MoSi2 in #139, free-standing 1.19 nm thick (101) film, 12 atomic layers, both faces Si-terminated and cut 0.99 Å above the next Mo layer, with 7.4 N atoms/nm² adsorbed in an ordered layer on the top face, 300 K, current along [1-1-1]
functional: r2SCAN
remark: not checked against measurements; partly reconstructed from the ideal cut
ballistic conductance per unit width for a Fermi level shift of -0.2 eV: 5.29 G₀/nm
ballistic conductance per unit width for a Fermi level shift of -0.1 eV: 4.58 G₀/nm
ballistic conductance per unit width for a Fermi level shift of +0.1 eV: 4.27 G₀/nm
ballistic conductance per unit width for a Fermi level shift of +0.2 eV: 3.62 G₀/nm

H-terminated Ge(111) (one H per surface Ge atom), etch step (*Ge)3Ge(CH3) + H2O(g) → (*Ge)2Ge(CH3)(OH) + *GeH (H2O breaking the Ge-Ge back bond), 1.25 nm² cell
functional: transition-state theory on RPBE//r2SCAN+rVV10
remark: r2SCAN+rVV10 missed its lab check on barriers
log10 reaction rate (s⁻¹ per free site, from gas, 1 Torr, 25 °C): -39.1
log10 reaction rate (s⁻¹ per free site, from gas, 1 Torr, 250 °C): -21.6
log10 reaction rate (s⁻¹ per free site, from gas, 1 Torr, 600 °C): -12.1